Computed values

Q: What does r²SCAN give for tetragonal CrPd9Bi2 in P4/mmm, tetragonal?
A: The cell volume per atom is 16.4 Å³/atom.

Q: What does r²SCAN give for BaPdSi2 in Pmmn?
A: The cell volume per atom is 22.8 Å³/atom.